DFT results

| compound | symmetry | system | theory | remark | E_surf [J/m2] |
|---|---|---|---|---|---|
| Sr2La2Sc2GeSiO12(01-18) | #146 | - | DFT (r2SCAN) | - | 1.30 |
| Sn4TeS3(3-1-21) | #146 | - | r²SCAN+rVV10 | - | 0.31 |
| V3RuSi8(100) | #123 | - | DFT (LDA) | - | 2.15 |
| K15Ga7Al8O27(NH)(OH)F3(001) | #1 | - | DFT (r2SCAN) | perhaps lowered by a distortion | 1.08 |
| AgAlSnS4(110) | #82 | - | DFT (r2SCAN) | - | 0.57 |
| LiCa6LaTi8O24(10-1) | #6 | - | DFT (r2SCAN) | - | 1.15 |
| CaRu2O6(0001) | #162 | - | DFT (r2SCAN) | - | 0.86 |
| SrScHf2N4(001) | #74 | - | DFT (r2SCAN) | - | 1.02 |
| Na2TeO3(011) | #14 | - | r²SCAN+rVV10 | - | 0.37 |
| Zr5In7Ga5Sn3(112) | #87 | - | DFT (r2SCAN) | - | 0.86 |
| Mg3Hf5O13(001) | #2 | - | DFT (r2SCAN) | - | 1.17 |
| Fe3CoAl4(113) | #123 | - | DFT (r2SCAN) | - | 2.27 |
| Ta6Mo5Pt(011) | #71 | - | DFT (r2SCAN) | - | 3.17 |
| ZnSnP2(01-18) | #160 | - | r²SCAN+rVV10 | may be polar | 0.88 |
| Ba2As7Br(111) | #11 | - | DFT (r2SCAN) | - | 0.23 |
| Zn8FeGa3O9N3(010) | #1 | - | DFT (r2SCAN) | - | 1.13 |
| Nb10ZnAl4(112) | #87 | - | DFT (r2SCAN) | - | 2.14 |
| SnGeTeSe(010) | #26 | - | r²SCAN+rVV10 | - | 0.35 |
| SrCd2As6O18(11-20) | #166 | - | r²SCAN+rVV10 | - | 1.19 |
| Sr4Cd2As2Se3 | P-3m1 | (01-12) surface | r²SCAN+rVV10 | - | 0.70 |
| La10Cu7O22(010) | #65 | - | r²SCAN+U+rVV10 | - | 0.61 |
| LiCoP(101) | #62 | NM calculation | DFT (r2SCAN) | - | 1.12 |
| KB3C2N2(0001) | #174 | - | r²SCAN+rVV10 | - | 0.28 |
| cubic inverse perovskite Ca3SiO(110) | - | - | DFT (r2SCAN) | may be polar | 1.50 |
| NaBiS2 | I41/amd | (100) surface | DFT (r2SCAN) | - | 0.28 |
| Li4TiSe4 | Pnma | (101) surface | r²SCAN+rVV10 | - | 0.38 |
| CaNi4B4(130) | #86 | NM calculation | DFT (r2SCAN) | - | 1.52 |
| RbSc3O5(001) | #12 | - | r²SCAN+rVV10 | - | 1.05 |
| Ba4BiAuGa6Se10S6(021) | #6 | - | DFT (r2SCAN) | perhaps lowered by a distortion | 0.35 |
| Ba3Cu2Sc2O5Te2(103) | #139 | - | DFT (r2SCAN) | - | 0.70 |
| K3GdSc2O6(131) | #12 | - | DFT (r2SCAN) | - | 0.60 |
| Hf3Cu2Ag(100) | #227 | - | DFT (r2SCAN) | - | 1.85 |